DFT results

formula, symmetry, case, method, remark, result
dissociation step O2(a) → 2 O(a) over Ir(111) with an acac surface density of 1.9 nm⁻², -, "1.61 nm² cell, acac: acetylacetonate", harmonic transition-state theory on rev-vdW-DF2, "this method missed its lab check on clean surfaces' barriers; the barrier may be too high, as the path starts above the reactants' lowest state", "log10(k_rev/s⁻¹) at 300 °C, per site at unit coverages -7.9"
Nb, Im-3m, "Mn migration by the vacancy mechanism, path: the lowest for long-range travel, on Nb's site, paired with a vacancy of Nb", RPBE, an unconfirmed saddle; the same calculation in PBEsol missed its lab check, "migration volume ΔVm = ∂Em/∂P 5.7 Å^3; dE_m/dε for in-plane biaxial strain, (110) plane (ε > 0 in tension, min. over orientations) -90 meV/%; maximum ∂Em/∂ε_biax over orientations, (110) plane, tensile strain positive 30 meV/%; change in migration barrier per unit tensile strain, uniaxial stress along [100] -17 meV/%"
gallium mononitride (GaN), -, "Co_Ga, charge 0, spin 2, about Cs symmetry, nucleus: Ga with 4 N at 1.94 to 1.95 Å, 3.18 Å from the atom with the most spin, mean of 2 alike, the higher in isotropic coupling's size of 2 such", hybrid DFT (HSE06), the isotropic part lacks core polarization, Fermi contact term for ⁶⁹Ga 6.04 MHz; ⁶⁹Ga anisotropic hyperfine parameter b (A∥ = a + 2b) 1.36 MHz
AlN(10-10) with each surface Al terminated by one F and each surface N by one H, -, "etch step *AlF + *NH + HF(g) → *AlF-F + *NH-H (HF splitting its H-F bond over AlF and NH), 0.93 nm² slab model", RPBE//r2SCAN+rVV10, not checked against measurements, energy barrier from the adsorbed reactants to the transition state 1.91 eV; TS energy relative to isolated reactants 1.76 eV; reverse activation energy 0.25 eV